Calculated properties

MgCd2Zn3Te6 (Cm) by HSE06 hybrid DFT -> computed smallest direct gap 1.837 eV
zinc-blende ZnSe (F4̄3m), under 0.5 GPa by HSE06 hybrid DFT -> computed smallest direct gap 2.407 eV; vs measured: ZnSe (F-43m) at ambient pressure: band gap 2.7 eV (bulk)
Zn2SnSiN4 (I-4), -2% biaxial strain in the (001) plane by HSE06 hybrid DFT -> computed smallest direct gap 2.899 eV
indium gallium phosphide InGa₂P₃ (I4̄m2) by CAM-B3LYP -> computed smallest direct gap 4.792 eV
Mg3BN3 (P4/mmm), +0.8% biaxial strain in the (001) plane by MN12-SX -> computed smallest direct gap 1.478 eV
chalcopyrite zinc tin phosphide by HSE12 -> computed smallest direct gap 1.988 eV; vs measured: band gap 1.45 eV (chalcopyrite)
HfPbGe2O8 (Cmm2) by DFT-LDA -> computed smallest direct gap 0.858 eV
CaPb2Te3 (Immm) by HSE06 hybrid DFT -> computed smallest direct gap 1.870 eV
BaSi₄O₉ (C2) by DSH -> computed smallest direct gap 8.272 eV
cadmium silver gallium telluride Cd₂AgGaTe₄ (I4̄2m) by HSE06 hybrid DFT -> computed smallest direct gap 1.344 eV
SbAsO₄ (I4₁md) by HSE06 hybrid DFT -> computed smallest direct gap 3.315 eV, hole mass (harmonic mean over directions) 0.827 m_e
In₃Ga₂P₂As₃ (C2) by B1WC -> computed smallest direct gap 1.074 eV